Calculations on a vacuum-separated Hf0.5Zr0.5O2 (201) slab containing 3 cation planes and constructed from the antipolar orthorhombic structure (space group Pbca) (Miller indices referred to a 10.0 × 5.2 × 5.1 Å cell, alternating Hf and Zr planes, clean surface) with r²SCAN+rVV10 (remark: not checked against measurements; the film left that phase as it relaxed, and what it became depends on the search) yield a ⟨M–O⟩ bond length of 2-coordinated O at the lower-vacuum-level termination of 2.03 angstrom, a ⟨q_Bader⟩ of O bound to 2 cations at the lower-E_vac surface of -1.29 e, a ⟨M–O⟩ bond length of 3-coordinated O at the lower-vacuum-level termination of 2.15 angstrom and a ⟨q_Bader⟩ of O bound to 3 cations at the lower-E_vac surface of -1.29 e.
With r²SCAN+rVV10, we obtain for an isolated slab with 6 metal-atom layers built from bulk P21/c HfO2 in the (100) orientation (clean film held at +1.5% biaxial lattice strain) (remark: not checked against measurements) a mean surface M–(μ_2-O) bond distance of 1.97 angstrom, a mean net Bader charge of surface O coordinated to 2 metal atoms of -1.21 e, a mean surface M–(μ_4-O) bond distance of 2.25 angstrom and a mean net Bader charge of surface O coordinated to 4 metal atoms of -1.38 e.
Calculations on a polar o-phase (Pca21) ZrO2 (010) film with 6 layers of metal ions and vacuum on both sides (clean slab with relaxed in-plane lattice vectors, areas from the initial (as-cut) cell, polar axis along [001]) with r²SCAN+rVV10 (remark: not checked against measurements) yield a mean surface M–(μ_2-O) bond distance of 1.98 angstrom, a mean net Bader charge of surface O coordinated to 2 metal atoms of -1.22 e, a mean surface M–(μ_4-O) bond distance of 2.24 angstrom and a mean net Bader charge of surface O coordinated to 4 metal atoms of -1.38 e.